Computed values

Br4CuGa in P2/m, sheet, 3 layers by LDA => ionization energy 5.51 eV